{"formula": "amorphous In-Ga-Zn oxide (In:Ga:Zn = 4:2:3)", "case": "O atom (bonded to 3 In; 2.76 Å from the defect) at interstitial H (charge -1; as H on metal; nearest metals In at 1.8 Å, In at 2.1 Å, Zn at 2.5 Å, Ga at 2.5 Å and Zn at 3.2 Å)", "xc": "HSE06 on r2SCAN geometries", "remark": "such values missed their lab check; a learned potential made the glass; usually not the lowest form at this charge", "quadrupole coupling C_Q of ¹⁷O [MHz]": 4.83}
{"formula": "amorphous InGaZnO4 of low density (5.24 g/cm³)", "case": "O atom (bonded to 1 In and 2 Ga; to 2 In and 2 Ga without the defect; 3.05 Å from the defect) at an O vacancy holding one H (charge +1; as H on metal; the missing O was bonded to 2 In and 2 Zn; nearest metals In at 2.2 Å, Zn at 2.3 Å, Zn at 3.2 Å, In at 3.3 Å and Ga at 3.5 Å)", "xc": "LAK on r2SCAN geometries", "remark": "such values missed their lab check; a learned potential made the glass; includes a lasting rearrangement of the glass", "quadrupole coupling C_Q of ¹⁷O [MHz]": 4.09}
{"formula": "a-InGaZnO (In:Ga:Zn = 1:3:6)", "case": "O atom (bonded to 2 Ga and 1 Zn; 2.91 Å from the defect) at interstitial H (charge +1; as a hydroxyl; nearest metals Zn at 2.5 Å, Zn at 2.5 Å, In at 2.7 Å, Ga at 2.9 Å and Zn at 3.0 Å)", "xc": "r²SCAN", "remark": "such values missed their lab check; a learned potential made the glass; the structure isn't a minimum in HSE06", "quadrupole coupling C_Q of ¹⁷O [MHz]": -4.70, "field-gradient asymmetry η": 0.81}
{"formula": "amorphous In-Ga-Zn oxide (In:Ga:Zn = 2:1:3)", "case": "O atom (bonded to 1 In, 1 Ga and 2 Zn at 1.85 to 2.22 Å), defect-free, quenched sample 2", "xc": "r²SCAN", "remark": "such values missed their lab check; a learned potential made the glass", "quadrupole coupling C_Q of ¹⁷O [MHz]": 2.24, "field-gradient asymmetry η": 0.65}
{"formula": "a-InGaZnO (In:Ga:Zn = 3:1:2)", "case": "O atom (bonded to 1 In, 1 Ga and 1 Zn; 3.77 Å from the defect) at an O vacancy holding two H (charge +2; as one H on metal and a hydroxyl; the missing O was bonded to 2 In and 1 Ga; nearest metals Ga at 1.8 Å, In at 2.2 Å, In at 2.4 Å, Ga at 3.4 Å and Zn at 3.5 Å)", "xc": "LAK on r2SCAN geometries", "remark": "such values missed their lab check; a learned potential made the glass", "quadrupole coupling C_Q of ¹⁷O [MHz]": 4.26}
{"formula": "amorphous InZnO_x (In/Zn = 5/1)", "case": "O atom (bonded to 4 In; 3.10 Å from the defect) at an O vacancy holding two H (charge +2; as one H on metal and a hydroxyl; the missing O was bonded to 4 In and 1 Zn; nearest metals Zn at 2.0 Å, In at 2.3 Å, In at 2.6 Å, In at 2.7 Å and In at 2.8 Å)", "xc": "r²SCAN", "remark": "such values missed their lab check; a learned potential made the glass", "quadrupole coupling C_Q of ¹⁷O [MHz]": -4.31, "field-gradient asymmetry η": 0.82}
{"formula": "amorphous InZnO_x (In/Zn = 1/3)", "case": "O atom (bonded to 1 In and 2 Zn; to 1 In and 3 Zn without the defect; 3.04 Å from the defect) at an O vacancy holding two H (charge 0; as two H on metals; the missing O was bonded to 3 In and 1 Zn; nearest metals In at 2.1 Å, Zn at 2.1 Å, In at 2.2 Å, In at 2.6 Å and Zn at 2.9 Å)", "xc": "r²SCAN", "remark": "such values missed their lab check; a learned potential made the glass", "quadrupole coupling C_Q of ¹⁷O [MHz]": 4.89, "field-gradient asymmetry η": 0.49}
{"formula": "amorphous InZnO_x (In/Zn = 1/5)", "case": "O atom (bonded to 4 Zn; 3.72 Å from the defect) at interstitial H (charge -1; as a hydroxyl; nearest metals Zn at 2.4 Å, Zn at 2.5 Å, Zn at 2.5 Å, Zn at 2.5 Å and Zn at 2.6 Å)", "xc": "HSE06 on r2SCAN geometries", "remark": "such values missed their lab check; a learned potential made the glass; it may ionize in a larger cell; metals trap two of the electrons, and in HSE06 such forms are almost never as stable as charge +1", "quadrupole coupling C_Q of ¹⁷O [MHz]": 2.77}
{"formula": "a-InGaZnO (In:Ga:Zn = 1:2:1)", "case": "O atom (bonded to 2 Ga and 1 Zn; 2.91 Å from the defect) at an O vacancy holding one H (charge -1; as H on metal; the missing O was bonded to 1 Ga and 3 Zn; nearest metals Zn at 1.7 Å, Zn at 1.8 Å, Zn at 2.3 Å, Ga at 2.8 Å and In at 3.5 Å)", "xc": "LAK on r2SCAN geometries", "remark": "such values missed their lab check; a learned potential made the glass; metals trap two of the electrons, and in HSE06 such forms are almost never as stable as charge +1", "quadrupole coupling C_Q of ¹⁷O [MHz]": 4.76}
{"formula": "amorphous In-Ga oxide (In:Ga = 1:1)", "case": "O atom (bonded to 1 In and 2 Ga; 3.26 Å from the defect) at an O vacancy holding one H (charge +1; as H on metal; the missing O was bonded to 3 In and 1 Ga; nearest metals Ga at 1.8 Å, In at 2.3 Å, In at 2.4 Å, Ga at 3.2 Å and In at 3.3 Å)", "xc": "r²SCAN", "remark": "such values missed their lab check; a learned potential made the glass", "quadrupole coupling C_Q of ¹⁷O [MHz]": 4.65, "field-gradient asymmetry η": 0.67}
{"formula": "a-InGaZnO (In:Ga:Zn = 2:2:1)", "case": "O atom (bonded to 3 Ga; 2.53 Å from the defect) at interstitial H (charge -1; as H on metal; nearest metals In at 2.0 Å, Ga at 2.1 Å, In at 2.2 Å, Ga at 2.6 Å and Ga at 3.0 Å)", "xc": "HSE06 on r2SCAN geometries", "remark": "such values missed their lab check; a learned potential made the glass; usually not the lowest form at this charge", "quadrupole coupling C_Q of ¹⁷O [MHz]": 6.47}
{"formula": "amorphous In-Ga-Zn oxide (In:Ga:Zn = 4:1:1)", "case": "O atom (bonded to 3 In and 1 Zn; 2.99 Å from the defect) at interstitial H (charge -1; as H on metal; nearest metals In at 1.9 Å, In at 2.1 Å, In at 2.9 Å, In at 3.0 Å and Zn at 3.4 Å)", "xc": "r²SCAN", "remark": "such values missed their lab check; a learned potential made the glass; usually not the lowest form at this charge", "quadrupole coupling C_Q of ¹⁷O [MHz]": 2.48, "field-gradient asymmetry η": 0.46}
{"formula": "amorphous In-Zn oxide (In:Zn = 2:1)", "case": "O atom (bonded to 3 In and 1 Zn at 1.91 to 2.31 Å), defect-free, quenched sample 2", "xc": "LAK on r2SCAN geometries", "remark": "such values missed their lab check; a learned potential made the glass", "quadrupole coupling C_Q of ¹⁷O [MHz]": -1.55}
{"formula": "amorphous In-Ga-Zn oxide (In:Ga:Zn = 2:1:2)", "case": "O atom (bonded to 3 In and 1 Zn at 2.01 to 2.20 Å), defect-free, quenched sample 3", "xc": "r2SCAN with semicore states", "remark": "such values missed their lab check; a learned potential made the glass; the sign means little, as η is near 1", "quadrupole coupling C_Q of ¹⁷O [MHz]": -1.43}
{"formula": "a-InGaZnO (In:Ga:Zn = 1:1:4)", "case": "O atom (bonded to 1 Ga and 3 Zn; 3.43 Å from the defect) at an O vacancy (charge 0; the missing O was bonded to 1 In, 1 Ga and 2 Zn; nearest metals Ga at 1.6 Å, Zn at 1.7 Å, In at 2.4 Å, Zn at 2.6 Å and Zn at 3.3 Å)", "xc": "LAK on r2SCAN geometries", "remark": "such values missed their lab check; a learned potential made the glass", "quadrupole coupling C_Q of ¹⁷O [MHz]": 2.44}
{"formula": "a-InGaZnO (In:Ga:Zn = 3:1:1)", "case": "O atom (bonded to 3 In and 1 Zn; 2.54 Å from the defect) at an O vacancy holding two H (charge +2; as one H on metal and a hydroxyl; the missing O was bonded to 3 In; nearest metals In at 1.8 Å, In at 2.5 Å, In at 2.7 Å, Zn at 3.3 Å and In at 3.5 Å)", "xc": "HSE06 on r2SCAN geometries", "remark": "such values missed their lab check; a learned potential made the glass", "quadrupole coupling C_Q of ¹⁷O [MHz]": 4.43}